Computed values

## HfSiO₄ (I4₁/amd, No. 141), pair made of a substitutional P impurity at the Si site and a Si-on-Hf antisite defect, charge +1, Cs symmetry, local vibrational mode: the 2nd highest of 2
PBEsol at r²SCAN's lattice results
remark: its lab check passed, but had no case like this; the structure may be metastable in r2SCAN; may lie within the host's longitudinal optical band
harmonic wavenumber ν̃: 1122 cm⁻¹

## HfZrO₄ (Pc, No. 7), pair made of a substitutional Y impurity at the Zr site and a H interstitial defect, net spin 1 μB at charge -1 and 0 μB at charge -2, in a metastable form at charge -2
HISS results
remark: one charge is never the lowest (negative U); the host also self-traps holes; such values missed their lab check
vertical emission energy for radiative hole capture at charge state -2: 1.13 eV

## amorphous In-Ga-Zn oxide (In:Ga:Zn = 1:1:4), Zn atom (bonded to 5 O; 3.77 Å from the defect) at an O vacancy with one H 3.4 Å away (charge -1; as H on metal; the missing O was bonded to 1 Ga and 2 Zn; the metals nearest to the vacant site are Zn at 1.6 Å, Zn at 1.7 Å, Zn at 2.1 Å, Zn at 2.2 Å and Zn at 3.3 Å)
HSE06 on r²SCAN geometries results
remark: such values missed their lab check; a learned potential made the glass; it may ionize in a larger cell; metals trap two of the electrons, and in HSE06 such forms are almost never as stable as charge +1; includes a lasting rearrangement of the glass
⁶⁷Zn quadrupolar coupling constant C_Q: 19.3 MHz

## intragranular diffusion of Cl in bulk W
DFT-PBEsol results
remark: the same calculation in r2SCAN missed its lab check
Q = E_f + Em (E_f = 0 if no defect must form): 4.02 eV

## alpha-Al₂O₃ (R3̄c, No. 167), pair made of a substitutional Ca impurity at the Al site and an O vacancy defect, charge 0, spin 1/2, about C1 symmetry, nucleus: Al with 5 O at 1.83 to 1.96 Å, with the most spin
DD-PBE0 on HSE06 geometries results
N↑ − N↓ in the atom's Voronoi cell: 0.270 electrons

## capacitor stack at 0 V (film: wurtzite Al₀.₆₇Sc₀.₃₃N (0001), both electrodes: Ru (0001)), 8 cation planes thick, ordered alloy with zigzag chains of the rarer cation, hcp Ru strained to fit the film, abrupt single-domain model, with 1/3 N removed for each outermost cation at its top interface, polarized away from the top interface
r²SCAN+rVV10 results
remark: not checked against measurements
top-interface n-type SBH change from its stoichiometric value: -0.12 eV

## a-InGaO (In:Ga = 3:1), O atom (bonded to 4 In; 3.53 Å from the defect) at an O vacancy (charge +2; the missing O was bonded to 2 In and 1 Ga; nearest metals Ga at 2.3 Å, In at 2.5 Å, In at 2.5 Å, Ga at 2.6 Å and In at 2.9 Å)
LAK on r²SCAN geometries results
remark: such values missed their lab check; a learned potential made the glass
¹⁷O QCC (C_Q): 2.93 MHz

## shorted capacitor of wurtzite Al0.67Sc0.33N (0001) on Mo(110) and under Ti-ended TiN(111), 8 cation planes thick, ordered alloy with zigzag chains of the rarer cation, bcc Mo and rock-salt TiN strained to fit the film, abrupt single-domain model, at the bottom electrode
RPBE on r²SCAN+rVV10 geometries results
remark: the same calculation in r2SCAN+rVV10 missed its lab check; the top electrode is strained by up to 5.6%; includes any change in the interface's bonding
electron barrier with polarization pointing away from the electrode minus that with it pointing toward the electrode: -0.32 eV

## α-cristobalite SiO2(101) with 4.9 single silanols per nm², reaction O-Al(iBu)2* + NH3 → O-Al(iBu)(NH2)* + isobutane (co-reactant's ligand exchange; following O-H* + Al(iBu)3 → O-Al(iBu)2* + isobutane; the grafted Al is bonded to one O and one OH of the surface), 1.63 nm² cell
r²SCAN+rVV10 results
remark: charges from the smooth valence density
Bader charge on the reacting O atom in the transition state: -1.50 e
Bader charge on the reacting Al atom in the transition state: 2.38 e
Bader charge on the reacting C atom in the transition state: -0.62 e
Bader charge on the reacting N atom in the transition state: -1.47 e

## the aqueous cleavage of the Ge-O bond of Ge(OH)3-OSiH3 (a cluster model of SiGe's oxide) by HF, no further explicit waters, etchant at 1 mol/L, associative path
LC-ωPBE-D3(BJ)/SMD//B3LYP-D4 results
remark: this method missed its lab check
free energy of activation ΔG_act (25 °C, max. rise from reactants or any prior minimum): 78.2 kJ mol⁻¹
log10 of the per-bond transition state theory rate in s⁻¹ at 25 °C in 1 M etchant: -0.9

## AlH(CH3) adsorbed on Al-terminated θ-CuAl2(001) precovered with 3.8 (Cp) per nm², 1.83 nm² cell
optB88-vdW//rev-vdW-DF2 results
remark: the same calculation in rev-vdW-DF2 missed its lab check on clean surfaces; the surface itself rearranges; an adsorbed state may be short-lived; the search may have missed a lower arrangement of the layer
E_form (ref. Al(s), CH₄(g)): 1.06 eV

## baddeleyite (ZrO₂), substitutional Ag impurity at the Zr site, net spin 1 μB at charge 0 and 0 μB at charge -1
hybrid DFT (HSE06) results
remark: one charge is never the lowest (negative U); the same atoms are lower as another defect; from an extrapolated curve; such values missed their lab check
ΔE_rel at q = 0, initial geometry q = -1: 1.25 eV
Huang–Rhys factor S for relaxation in charge state 0 from the geometry of charge state -1: 32

## amorphous In-Zn oxide (In:Zn = 1:3), O atom (bonded to 2 In and 2 Zn; 3.82 Å from the defect) at an O vacancy (charge +2; the missing O was bonded to 1 In and 3 Zn; nearest metals Zn at 2.3 Å, In at 2.3 Å, Zn at 2.6 Å, Zn at 2.7 Å and Zn at 2.7 Å)
HSE06 on r²SCAN geometries results
remark: such values missed their lab check; a learned potential made the glass; the sign means little, as η is near 1
¹⁷O QCC (C_Q): 1.47 MHz

## β-Si₃N₄(101̄0) covered with NH₂ (4.5 nm⁻²) and NH (4.5 nm⁻²), band of the rock of NH2 bonded to Si (2 modes per cell) at the reacting site before the step N-H* + SiMe3(NMe2) → N-SiMe3* + HNMe2, 1.3 nm² cell
DFT-PBEsol results
remark: not checked against measurements; rough, from few k-points
in-plane IR intensity per cell (x + y): 430 km/mol

## amorphous phase of In-Ga-Zn-O with 5:1:6 cation stoichiometry, O atom (bonded to 2 In and 2 Zn; 3.55 Å from the defect) at interstitial H (charge -1; as a hydroxyl; nearest metals In at 2.7 Å, Zn at 2.7 Å, Ga at 2.8 Å, Zn at 2.8 Å and Zn at 3.3 Å)
DFT (r2SCAN) results
remark: such values missed their lab check; a learned potential made the glass; it may ionize in a larger cell; metals trap two of the electrons, and in HSE06 such forms are almost never as stable as charge +1
¹⁷O QCC (C_Q): -2.14 MHz
electric field gradient asymmetry parameter: 0.41

## amorphous phase of In-Ga-Zn-O with 1:1:2 cation stoichiometry, Ga atom (bonded to 4 O; 3.13 Å from the defect) at an O vacancy (charge 0; the missing O was bonded to 1 In, 1 Ga and 2 Zn; nearest metals Ga at 1.6 Å, In at 1.6 Å, Zn at 2.7 Å, Zn at 2.9 Å and Ga at 3.1 Å)
DFT (r2SCAN) results
remark: not checked against measurements; a learned potential made the glass; with the core hole its sign may differ
initial-state chemical shift of the Ga 1s binding energy from its mean in the defect-free film: 0.11 eV
initial-state ΔBE(Ga 1s) vs. the same atom without the defect: -0.13 eV

## 4H-SiC, pair made of a substitutional P impurity at the C site and a substitutional vanadium impurity at the Si site, 4H polytype, charge +2, on the C site with 4 Si at 1.89 Å and the Si site with 4 C at 1.88 to 1.89 Å, atom: P with 3 Si at 2.18 Å and 1 V at 2.34 Å, part of the defect
r²SCAN ΔSCF results
remark: such values missed their lab check, which had only other elements
P 2p XPS chemical shift vs. P on the Si site (q = +1): -2.87 eV
initial-state term of ΔEB(P 2p) (reference: P on the Si site, defect charge +1): -2.57 eV
final-state screening term in ΔEB(P 2p) relative to P_Si(q = +1): -0.30 eV

## baddeleyite-type HfO₂, pair made of a substitutional Sn impurity at the Hf site and a substitutional Sr impurity at the Hf site, charge -1, spin 1/2, about C1 symmetry, nucleus: Sr with 7 O at 2.27 to 2.52 Å, part of the defect, 4.45 Å from the atom with the most spin
DD-PBE0 on HSE06 geometries results
remark: this charge is never the stable one; the sign means little, as η is near 1
electric quadrupole coupling constant of strontium-87: 80.1 MHz

## adsorbed Mn cluster of size n = 5 on Al(111)
r²SCAN+rVV10 results
remark: this method missed its lab check; reactions weren't searched for, so a lower one may exist
relative energy of the surface-bond-cleaving geometry versus the lowest-lying intact geometry: -0.08 eV

## bare hexagonal La₂O₃(0001) surface, I atom (bonded to 3 La of the surface) of reacted SiH2I2 (split into H2ISi (on La and O) and I (on La)), coverage 0.83 per nm²
r²SCAN+rVV10 results
remark: other products may be lower
shortest I(adsorbate)–La(surface) bond length: 3.50 Å
length of the longest bond from iodine to surface lanthanum: 3.54 Å
perpendicular height above the outermost heavy atom of the adsorbate-free substrate: 2.1 Å

## Ti→W substitution at the coincident-site-lattice interface of C54 TiSi₂(001) and Ru(0001), one solute atom per 0.79 nm², matched at 1:3 surface cells, rotated by 29.9°, Ru strained by 2% and 1.4%, with a the shortest axis and c the longest
DFT (r2SCAN) results
remark: this method missed its lab check; an idealized interface, with no sites tried inside the Ru; the conductor would break within itself first
Rice-Wang strengthening energy per solute atom (positive = strengthening, negative = embrittling), solute remaining on the TiSi₂ surface: 0.02 eV
change in work of separation per unit area, solute on the TiSi₂ fracture surface: 0.00 J/m^2

## amorphous phase of In-Ga-Zn-O with 1:3:2 cation stoichiometry, Zn atom (bonded to 4 O; 3.84 Å from the defect) at an O vacancy holding two H (charge +2; as one H on metal and a hydroxyl; the missing O was bonded to 2 Ga and 2 Zn; nearest metals Zn at 1.5 Å, Ga at 1.9 Å, Zn at 2.2 Å, Ga at 2.3 Å and Ga at 3.3 Å)
LAK on r²SCAN geometries results
remark: such values missed their lab check; a learned potential made the glass; the sign means little, as η is near 1
⁶⁷Zn quadrupolar coupling constant C_Q: 30.4 MHz

## adsorbed CH₂NC on the Ni-terminated δ-phase Ni₂Si(100) slab (lattice parameters b < a < c) with a preadsorbed Si coverage of 15.3 nm⁻², 1.05 nm² cell
rev-vdW-DF2 results
remark: this method missed its lab check on clean surfaces
E_form (ref. CH₄(g), NH₃(g), H₂(g)): 3.16 eV
change in adsorption energy relative to the clean surface (positive = weaker binding): -0.11 eV

## a-InZnO (In:Zn = 2:1), O atom (bonded to 1 In and 3 Zn; 3.02 Å from the defect) at an O vacancy holding two H (charge 0; as two H on metals; the missing O was bonded to 1 In and 2 Zn; nearest metals Zn at 2.0 Å, In at 2.1 Å, Zn at 2.3 Å, In at 3.4 Å and In at 3.4 Å)
DFT (r2SCAN) results
remark: such values missed their lab check; a learned potential made the glass
¹⁷O QCC (C_Q): 2.66 MHz
electric field gradient asymmetry parameter: 0.53